LAK on r2SCAN geometries gives the 21 Ga atoms in amorphous In-Ga-Zn oxide (In:Ga:Zn = 1:3:6) (defect-free, quenched sample 6) (remark: such values missed their lab check; a learned potential made the glass) a mean size of the quadrupole coupling C_Q of ⁷¹Ga (over all) of 18.5 MHz and a mean size of the quadrupole coupling C_Q of ⁷¹Ga (over the 19 bonded to 4 O) of 18.8 MHz.

r2SCAN+rVV10//rev-vdW-DF2 gives the reaction Rh(C2H4)2(Cp)* → Rh(C2H4)2* + (Cp)* on Rh(211) precovered with 1.7 (Cp) per nm² (slab area 1.78 × 10⁻¹⁴ cm² per cell) (remark: the same calculation in rev-vdW-DF2 missed its lab check on clean surfaces' barriers; the layer rearranges into a higher form than its reference, and a lower one may exist; an adsorbate's ring lies on the surface, and has nearly left its metal; an adsorbed state may be short-lived; the saddle has no imaginary mode on a rigid slab; the search may have missed a lower arrangement of the layer; the saddle is mainly another motion than the bond's breaking; the slab's lower magnetic state isn't used) an activation barrier from the adsorbed reactant of 0.37 eV.

r2SCAN+rVV10 predicts that an Al atom (in C2H5Al; bonded to C, and to 3 O of the surface) of the adsorbed product of the step O-H* + O-AlEt2* → (O)2AlEt* + C2H6 (earlier: AlEt3 monomer binds at O-H and loses Et as C2H6) on non-crystalline Ta2O5 carrying 4.7 OH per nm² of surface (surface concentration Γ = 0.79 nm⁻²) (remark: one small patch, and a learned potential made the glass; the surface is metastable, as it has a lower form; the product may have lower forms) has a bond length Al-C of 1.95 Å, a shortest bond length Al-O (to the surface) of 1.75 Å, a longest bond length Al-O (to the surface) of 1.89 Å and a height above the adsorbate-free surface's top heavy atom of -1.3 Å.

r2SCAN meta-GGA gives a Zn atom (neighbours O at 1.97, 2.00 and 2.08 Å; H at 1.66 Å; nearest metal Zn at 3.00 Å; 1.66 Å from the defect) at an O vacancy holding one H (charge -1; as H on metal; the missing O was bonded to 1 In, 1 Ga and 2 Zn; nearest metals Ga at 1.5 Å, Zn at 1.9 Å, In at 2.0 Å, Zn at 2.7 Å and Zn at 2.8 Å) in amorphous In-Ga-Zn-O (In:Ga:Zn = 5:1:6) (remark: such values missed their lab check; a learned potential made the glass; it may ionize in a larger cell; metals trap two of the electrons, and in HSE06 such forms are almost never as stable as charge +1) a quadrupole coupling C_Q of ⁶⁷Zn of 7.0 MHz and a field-gradient asymmetry η of 0.10.

LAK with a full core hole on r2SCAN geometries predicts that an O atom (neighbours Zn at 1.94 Å (which has 4 O), Zn at 1.95 Å (4 O), Zn at 1.97 Å (3 O), Zn at 2.01 Å (3 O); 2.65 Å from the defect) at an O vacancy (charge 0; the missing O was bonded to 4 Zn; nearest metals Zn at 1.5 Å, Zn at 1.8 Å, Zn at 2.0 Å, Zn at 2.4 Å and Zn at 3.2 Å) in amorphous In-Zn oxide (In:Zn = 1:5) (1 eV broadening, energy scale calibrated to ZnO's measured peak) (remark: not checked against measurements; a learned potential made the glass) has a peak cross-section of the O K-edge absorption (the only peak) of 1.08 Mb.

LAK on r2SCAN geometries predicts that an O atom (bonded to 3 Ga; 2.46 Å from the defect) at an O vacancy (charge 0; the missing O was bonded to 1 Ga and 2 Zn; nearest metals Ga at 1.5 Å, Zn at 1.6 Å, Zn at 2.5 Å, Ga at 3.2 Å and Ga at 3.5 Å) in Ga-Zn-O in the amorphous phase (Ga:Zn at. ratio 5:1) (remark: such values missed their lab check; a learned potential made the glass) has a quadrupole coupling C_Q of ¹⁷O of 5.44 MHz.

HSE06-D3(BJ)//r2SCAN+rVV10 predicts that the reaction Hf* + F* + Sn(acac)2(g) → Hf(acac)* + SnF(acac)(g) at a top Hf atom (originally bonded to 6 F) on HfF4 (-111) (periodic surface cell, 1.78 nm² in area) (remark: not checked against measurements) has a reaction energy of the ligand's uptake of -1.09 eV.

HSE06 hybrid DFT gives Pb on Hf's site in monoclinic HfO2 [P21/c] (charge +1, spin 1/2, about C1 symmetry, nucleus: Pb with 7 O at 2.10 to 2.35 Å, part of the defect, 2.35 Å from the atom with the most spin) a net spin on the atom (in its Voronoi cell) of -0.003 electrons, a net s spin on the atom (in its PAW sphere) of -0.001 electrons, a net p spin on the atom (in its PAW sphere) of -0.003 electrons and a net d spin on the atom (in its PAW sphere) of -0.001 electrons.

DD-PBE0 on HSE06 geometries predicts that the point defect Li_Mg in rock-salt magnesium oxide (charge 0, spin 1/2, about C4v symmetry, nucleus: Mg with 6 O at 2.06 to 2.14 Å, 2.14 Å from the atom with the most spin, mean of 4 alike) (remark: HSE06, which gave the structure, may spread the hole too far; the isotropic part lacks core polarization) has an isotropic ²⁵Mg hyperfine coupling a of 2.13 MHz and an axial ²⁵Mg hyperfine coupling b (A∥ = a + 2b) of -0.23 MHz.

r2SCAN ΔSCF predicts that a Ga atom (with a share of the trapped electrons; neighbours O at 1.87, 1.94 and 1.95 Å; nearest metal Zn at 2.33 Å; 5.92 Å from the defect) at interstitial H (charge -1; as a hydroxyl; nearest metals Zn at 2.3 Å, Ga at 2.4 Å, Zn at 2.9 Å, Ga at 2.9 Å and Ga at 3.1 Å) in Ga-Zn-O in the amorphous phase (Ga:Zn at. ratio 2:1) (remark: not checked against measurements; a learned potential made the glass; metals trap two of the electrons; includes a lasting rearrangement of the glass; without the cell's charged background, about 0.2 eV higher per unit of positive charge) has a core-level Ga 2p binding-energy shift (relative to its element's mean in the defect-free film) of -0.99 eV.

r2SCAN+rVV10 with HSE06 band edges gives the point defect Ir_Al in ordered In0.75Al0.25As [No. 215] (ordered phase of the alloy) a zero phonon line (hole capture at charge 0) of 0.68 eV, a relaxation energy (hole capture at charge 0) of 0.12 eV, a mean phonon energy (hole capture at charge 0) of 20 meV, a lower bound on the Huang Rhys factor (hole capture at charge 0) of 6.3, a classical barrier to nonradiative capture (hole capture at charge 0) of 0.63 eV and an emission width at 300 K (hole capture at charge 0) of 0.19 eV.

transition-state theory on rev-vdW-DF2//r2SCAN+rVV10 gives the ligand transfer F* + SiCl3(CH3) → Cl* + SiFCl2(CH3), which hands Cl to the added Zr atom (originally bonded to 6 F) on β-ZrF4(100) with one added ZrF4 unit (1.54 nm² cell) (remark: r2SCAN+rVV10 missed its lab check on barriers) a log10 of the rate of crossing the barrier in s⁻¹ (from the gas at 1 Torr, per free site, 150 °C) of -3.8, a log10 of the rate of crossing the barrier in s⁻¹ (from the gas at 1 Torr, per free site, 250 °C) of -3.1, a log10 of the rate of crossing the barrier in s⁻¹ (from the gas at 1 Torr, per free site, 350 °C) of -2.6, a log10 of the rate constant of crossing the barrier in s⁻¹ (from the adsorbed state, 150 °C) of 4.4, a log10 of the rate constant of crossing the barrier in s⁻¹ (from the adsorbed state, 250 °C) of 5.8 and a log10 of the rate constant of crossing the barrier in s⁻¹ (from the adsorbed state, 350 °C) of 6.8.

r2SCAN molecular dynamics gives one impact of a neutral 25 eV Ar atom on Si(111) bearing one H on each top Si atom, 5.2 per nm² of these then exchanged for Cl (normal incidence, aim point 0.1 Å from the highest-lying Si, line–atom distances 0.10 Å (H, 1.5 Å above top) and 0.10 Å (Si, at top), 0 K slab, depth = distance below the highest host atom, negative when above) (remark: one trajectory, not a mean) a gain in potential energy (at 1.2 fs) of -0.02 eV, a gain in potential energy (at 7.1 fs) of 0.08 eV, a gain in potential energy (at 13 fs) of 0.97 eV, a gain in potential energy (at 19 fs) of 4.81 eV, a gain in potential energy (at 22.2 fs) of 7.42 eV and a gain in potential energy (at 26.2 fs) of 4.22 eV.

DFT (PBEsol) predicts that diffusion of the pair of substitutional Mg and a vacancy on Al sites along the coincidence interface of Al3Sc(111) with O-terminated α-quartz SiO2(0001) (matched at 3:4 surface cells, rotated by 30°, SiO2 strained by 1.7% and 1.7%) (remark: the same calculation in r2SCAN missed its lab check; an idealized interface; a lower structure may exist) has a segregation energy from the same defect in bulk Al3Sc (negative if bound) of -3.01 eV.

RPBE-D3//r2SCAN+rVV10 predicts that EtSH adsorbed on bare α-Al2O3(1-102) (coverage 0.82 per nm², reacted: split into C2H5S (on Al) and H (on O), 1 S-H bond opened) (remark: not checked against measurements; other products may be lower) has a reactive adsorption energy from the gas (negative if exothermic) of -1.44 eV.

harmonic transition-state theory on RPBE//rev-vdW-DF2 predicts that the reaction HCOOH* → HCOO* + H* on Ru(0001) precovered with 1.3 COD per nm² (1.59 nm² cell, cod: 1,5-cyclooctadiene) has a log10 of the forward rate constant in s⁻¹ (200 °C) of 12.0, a log10 of the forward rate constant in s⁻¹ (300 °C) of 12.2, a log10 of the forward rate constant in s⁻¹ (400 °C) of 12.4 and a log10 of the backward rate constant in s⁻¹ (300 °C, per site at unit coverages) of 3.4.